[the study of a defect (r2SCAN, against HSE06's band edges)] ScAl3N4 in Amm2, interstitial Cl: formation energy of the defect with the Fermi level at mid-gap, under growth conditions that favour it = 6.41 eV, mid-gap formation enthalpy ΔHf of the Cl interstitial (Δμ_Cl = 0 relative to the element) = 4.26 eV
[r2SCAN+rVV10] PbLu4Se3 in Pm-3m, cubic: volume = 24 A^3/atom
[r2SCAN] CaLu2O4 in Pnma, orthorhombic: shear modulus = 75 GPa, E-modulus = 187 GPa
[r2SCAN] TaPt3 in P21/m, monoclinic: magnetic moment = 0.0 μ_B/atom
[r2SCAN+rVV10] Ba4NbBi4 in P42/nmc, (210) surface: surface energy per unit area = 0.5 J/m^2
[r2SCAN] SrIr4Al2Si2 in P4/mmm, tetragonal: bulk elastic modulus = 171 GPa
[r2SCAN] Mg2V2O7 in C2/m, interstitial He: binding energy of a single interstitial He atom = -0.65 eV, lattice volume expansion due to a single helium interstitial = 3.1 Å³, change in total magnetic moment of the cell on adding one He atom = 0.00 Bohr magnetons
[r2SCAN+rVV10] Li2V7Si4S16 in P1: E_form = -1.1 eV/atom
[r2SCAN] Hf3Os4Sn in Im-3m, cubic: ρ_calc = 17.39 g/cc, formation energy ΔEcp relative to the most competing phases = 34 meV atom⁻¹, cohesive energy = 7.40 eV/atom, density of states at the Fermi energy = 0.05 per eV per atom
[r2SCAN] LiCa2CeSeS3 in Cmcm, orthorhombic (remark: the magnetic order is undecided): highest magnetic moment on any atom = 0.99 Bohr magnetons, magnetization = 0.00 T
[r2SCAN] ordered Ni4Ga0.5Al0.5 in R-3m, rhombohedral: shear modulus = 97 GPa, E-modulus = 252 GPa
[r2SCAN] CoNi2 in Immm, orthorhombic: volume = 11 A^3/atom
[r2SCAN+U+rVV10] KCu6O8(20-1) in C2/m, monoclinic (remark: perhaps lowered by a distortion): surface energy per unit area = 0.5 J/m^2
[r2SCAN] ZnGa2GeN4 in I-42m, (110) surface: surface energy per unit area = 2.0 J/m^2
[r2SCAN+rVV10] Hf8Tl3Pb3B4Bi2 in P-6m2: volume = 22 A^3/atom
[r2SCAN] MgWSiN4 in I-4, tetragonal: E_form = -0.9 eV/atom
[PBEsol] ScW2Mo(001) in P4/nmm, tetragonal: vacuum work function = 3.0 eV
[r2SCAN] zinc-blende RuC: magnetic moment = 0.0 μ_B/atom
[r2SCAN+U+rVV10] LuCu3O6 in C2/m, monoclinic: magnetic moment = 0.0 μ_B/atom
[r2SCAN, against HSE06's band edges] BeGeSi2As2 in Cmc21, orthorhombic, H interstitial (H_{i}): donor ionisation energy (EC − ED) = 0.88 eV, acceptor ionization energy = 0.34 eV, ionisation energy of the defect's deepest level with respect to the closer band edge = 0.34 eV, formation energy of interstitial H⁺ with the Fermi level at the valence band maximum = 1.63 eV
[r2SCAN] Ta3Fe4AlSb2 in Imm2: ρ_calc = 11.14 g/cc, formation energy ΔEcp relative to the most competing phases = 138 meV atom⁻¹, cohesive energy = 5.21 eV/atom
[r2SCAN] Ga2Si3O9 in P-1, triclinic: clamped-ion permittivity ε∞ computed with the r2SCAN functional = 3.50
[r2SCAN+rVV10] Ga3AsSe3 in Pc, monoclinic: volume = 24 A^3/atom
[r2SCAN] YBi3O6 in Ia-3, cubic: magnetic moment = 0.0 μ_B/atom